Simulation summary

crystal	system	functional	remark	segregation energy from a substitutional site in bulk Ir (negative if bound) (most stable site) [eV]
Cu at the Ir(111)/β-Si3N4(0001) coincidence interface	areal solute density 1/1.60 nm⁻², commensurate 25:3 surface cells, θ = 30°, ε(Si3N4) = 3.2%, 3.2%	PBEsol	not checked against measurements; an idealized interface, with no sites tried inside the Si3N4	-0.82